DFT results

[TASK] magnesium chloride, 2D sheet (remark: doubtful: the result may have an error that comes from the set-up or the analysis): average electron effective mass = 0.72 m0
[BLYP] Cs2KCrBrCl5 [I4mm]: mean atomic volume = 33.1 Å³ per atom